Computed values

## CsTlZrF6 (P312)
PET-MAD-S 1.6 (machine-learned potential) results
volume: 23.5 Å³ per atom

## VW (Pm-3m)
r²SCAN results
volume: 14.4 Å³ per atom